When amorphous As15S85 is calculated with r2SCAN+D3 (remark: a learned potential made the glass), the energy of formation (E_form) is 0.0201 eV/atom.

When Ge21.5S64.5Sb14 glass is calculated with r2SCAN+D3 (remark: a learned potential made the glass), the calculated band gap (tail states excluded) is 2.39 eV.

We ran r2SCAN+rVV10 on non-crystalline BiTaTiNbOx (Bi:Ta:Ti:Nb = 68:14:11:7) (remark: a learned potential made the glass) and found that its volumetric mass density is 8.005 g/cm3, its E is 64.3 GPa, its average cation coordination is 5.51, its average distance between bonded atoms is 2.198 Å and its formation energy relative to the pure elements is -2.03 eV/atom.

When amorphous As45Ge5Te30Se20 is calculated with r2SCAN with HSE06's shift (remark: a learned potential made the glass), the RI at 1550 nm is 3.572.

We ran r2SCAN with HSE06's shift on B0.38Si0.32Al0.3OxNy glass (N/(N+O) = 0.5) (remark: a learned potential made the glass) and found that its calculated band gap energy by the Tauc method is 5.17 eV and its RI at 633 nm is 1.793.

When As5Ge46Sb19Te30 glass is calculated with r2SCAN with HSE06's shift (remark: a learned potential made the glass; this method failed a lab check: Tauc gap, between like materials), the calculated band gap energy by the Tauc method is 0.341 eV.

We ran r2SCAN+rVV10 on Ge5Se95 glass (remark: a learned potential made the glass) and found that its volumetric mass density is 4.189 g/cm3, its E is 11.6 GPa, its mean coordination number is 2.10, its average distance between bonded atoms is 2.362 Å and its formation energy relative to the pure elements is 0.0504 eV/atom.

We ran DFT (r2SCAN) on non-crystalline B15Co77Nb8 (remark: a learned potential made the glass) and found that its volumetric mass density is 8.505 g/cm3, its mean coordination number is 12.2, its average distance between bonded atoms is 2.467 Å and its formation energy relative to the pure elements is 0.0389 eV/atom.

When Si0.53Y0.3Al0.17O1.765 glass is calculated with DFT (r2SCAN) (remark: a learned potential made the glass), the static dielectric constant is 7.88.

When amorphous Zn39Si29W20Sn12 oxide is calculated with r2SCAN with HSE06's shift (remark: a learned potential made the glass), the RI at 633 nm is 1.835.

We ran hybrid DFT (HSE06) on As44Ge15Te41 glass (remark: a learned potential made the glass) and found that its calculated band gap (tail states excluded) is 1.44 eV.

When Hf0.5Ta0.26Nb0.24O2.25 glass is calculated with DFT (r2SCAN) (remark: a learned potential made the glass), the static dielectric constant is 19.1.